amorphous In-Zn oxide (In:Zn = 1:3), Zn atom (bonded to 4 O; 3.96 Å from the defect) at an O vacancy (charge +2; the missing O was bonded to 2 In and 1 Zn; nearest metals In at 2.4 Å, In at 2.4 Å, Zn at 2.7 Å, Zn at 3.0 Å and Zn at 3.4 Å); DFT-r2SCAN (remark: not checked against measurements; a learned potential made the glass; without the cell's charged background, about 0.2 eV higher per unit of positive charge; with the core hole its sign may differ); ΔE$_B$(Zn 1s, initial state) with respect to the pristine-film Zn average 0.08 eV; initial-state zinc 1s core-electron binding energy minus that of the same atom without the defect 0.21 eV
O vacancy occupied by a single H atom in amorphous In-Sn-Zn-O (In:Sn:Zn = 4:1:1); HISS (remark: a learned potential made the glass; not checked against measurements; leaves out levels buried in the valence band; some of its traps are shallow in r2SCAN, and may ionise in a larger cell); standard deviation over sites of the occupied Kohn-Sham defect level, charge -1 0.73 eV
first reaction intermediate in the aqueous-phase scission of the Sc–O linkage of ScF$_2$(H$_2$O)–OSc(OH)$_2$(H$_2$O) (modelling Sc$_2$O$_3$) by F⁻, 3 further explicit waters, etchant at 1 mol/L, a path on which the metal first binds the new group; at this point: with the bond whole and a new group other than water on the metal; ωB97M-V/SMD//B3LYP-D4; Wiberg bond order between the central Sc and the leaving O 0.41; IAO charge on the central Sc atom 1.40 e; intrinsic atomic orbital (IAO) charge of the departing oxygen -0.88 e
4H-silicon carbide, $\mathrm{N_{C}}$-$\mathrm{N_{C}}$, lowest-energy configuration for each charge state; DFT-HSE06 (remark: the pair may not be bound; one charge is only metastable; not checked against measurements); (2+/1+) thermodynamic transition level above the valence band edge 2.80 eV; pressure coefficient of the (+2/+1) transition level relative to the valence band maximum 4 meV/GPa; pressure coefficient of the energy separation from the (+2/+1) level up to the CBM -2 meV/GPa
molybdenum disilicide (No. 139), site-exchange disorder, chemical long-range order 0.76 (1 ordered, 0 random), spin-polarized from a ferromagnetic start; LDA on PBEsol geometries (remark: run without spin, though such a defect may be magnetic; relaxed without spin); N(E$_F$) 0.30 states/(eV atom); E − E$_{perfect}$ per atom 0.293 eV atom⁻¹
antimony(III) telluride, primary Te recoil, tetradymite structure, recoiling atom with 3 Sb bonds, 140-atom supercell, 0 K, at the r2SCAN+rVV10 lattice, PKA moving along [0.93 -1 0.07 0.06], 19° from the nearest bond, trajectory line 1.0 Å from the Sb atom 2.8 Å ahead, single trajectory, PKA energy 18.8 eV; RPBE on r2SCAN geometries (remark: not checked against measurements); trajectory maximum of E$_{pot}$ − E$_{pot}$(perfect crystal) 10.89 eV
HCOO adsorbed on the Mo(321) surface with 2.4 preadsorbed Cp ligands per nm², surface cell area 1.67 nm²; optB88-vdW//rev-vdW-DF2 (remark: the same calculation in rev-vdW-DF2 missed its lab check on clean surfaces; the layer has a lower arrangement that the search missed); formation energy relative to H$_2$O(g), CH$_4$(g) and H$_2$(g) -0.48 eV
reaction cyclo[C(CH2CH3)(Si)CHCHCHCH]* → (EtCp)* + Si* on Co/Si-terminated CoSi2(110); rev-vdW-DF2 (remark: this method missed its lab check); barrier height from the adsorbed reactant to the transition state 0.65 eV
a 3-layer stack of MoSi2N4 in AbBcBbA BcCaCcB CaAbAaC stacking, sites lettered from the bottom, anions in capitals; optB86b-vdW (remark: not checked against measurements; this method probably binds layers somewhat too strongly); E$_b$ per interface 26.86 meV/Å^2
hydroxylated anatase TiO$_2$(001) surface (4.7 terminal OH/nm²), surface Ti atom (bonded to 5 O, and to F of the adsorbate; 1.6 Å below the adsorbate-free surface's top heavy atom) beside intact adsorbed XeF2, at a coverage of 0.78/nm²; r2SCAN ΔSCF on r2SCAN+rVV10 geometries (remark: its lab check passed, but had no case like this; the real surface's full reconstruction is left out; at best metastable, as a reacted form is lower; less sure for a transition metal in a compound); binding energy offset of the titanium 2p3/2 photoemission peak from the substrate's own peak -0.08 eV; Ti 2p3/2 initial-state shift vs. the substrate line -0.30 eV; relaxation contribution to the Ti 2p3/2 chemical shift with respect to the substrate peak 0.22 eV
an extra Ir atom in amorphous SnO2, charge -1, mean over cells; PBEsol on r2SCAN geometries (remark: not checked against measurements; a learned potential made the glass; a saddle is unconfirmed; a lower path may be missing; charge or spin leaves the guest in some cells); migration energy barrier to a distance of 10 Å, referenced to the lowest site 3.86 eV
wurtzite gallium nitride (No. 186), $\mathrm{Fe_{Ga}}$-$\mathrm{Mg_{Ga}}$, charge 0, spin 2, about Cs symmetry, nucleus: Ga with 4 N at 1.93 to 1.96 Å, 3.2 Å from the atom with the most spin, mean of 2 alike; r2SCAN on HSE06 geometries (remark: the isotropic part lacks core polarization; in a test radical the isotropic part was over 25% off the all-electron value); ⁶⁹Ga isotropic hyperfine coupling 18.8 MHz; axial hyperfine coupling constant b of ⁶⁹Ga (with A∥ = a + 2b) 2.39 MHz
near-interface V_O, SiO$_2$ on Si-strained Si$_{0.75}$Ge$_{0.25}$(001), 0.9 Å into the Si0.75Ge0.25 from interface 1, total charge 0, reaction: Si-Si + HCl → Si-Cl + H-Si; DFT-r2SCAN (remark: one path at one site in one model; an end point may not be fully relaxed; more than one step, with one saddle converged; not checked against measurements); barrier for the forward reaction 0.52 eV; E$_{TS}$ − E$_{FS}$ 1.68 eV
cubic indium(III) oxide, point defect $\mathrm{Y_{In}}$, indium site of C2 point symmetry, charge q = +2, scattering from mobile carriers omitted, [defect] = 1 × 10²⁶ m⁻³; HSE06 (partly with r2SCAN force constants) + T-matrix and Boltzmann transport (remark: the same calculation in r2SCAN missed its lab check on dopants that give free carriers; the defect's scattering is probably a little low); average rate of phonon scattering by defects at 0.5 THz from bond-stiffness changes alone 0.060 ns⁻¹; average rate of phonon scattering by defects at 1 THz from bond-stiffness changes alone 0.92 ns⁻¹; average rate of phonon scattering by defects at 1.5 THz from bond-stiffness changes alone 4.7 ns⁻¹; average rate of phonon scattering by defects at 2 THz from bond-stiffness changes alone 17 ns⁻¹; average rate of phonon scattering by defects at 3 THz from bond-stiffness changes alone 78 ns⁻¹; average rate of phonon scattering by defects at 4 THz from bond-stiffness changes alone 80 ns⁻¹
diamond-cubic germanium, point defect $\mathrm{Hg_{Ge}}$, lowest-energy configuration for each charge state; DD-r2SCAN (remark: the spin is unsure); P$_{min}$ (q = 0), lowest principal value of the elastic dipole tensor P$_{ij}$ (P > 0 for expansion) 2.1 eV; intermediate eigenvalue of the elastic dipole tensor in charge state 0 (positive for lattice expansion) 2.1 eV; largest principal value of the elastic dipole tensor in charge state 0 (positive for lattice expansion) 9.9 eV
an extra Re atom in amorphous W2C, relaxed from the largest voids, mean over sites; PBEsol on r2SCAN geometries (remark: not checked against measurements; a learned potential made the glass; an estimate, as the glass settled further at some sites; the glass settled further at some sites); solution energy with respect to elemental bulk Re 0.45 eV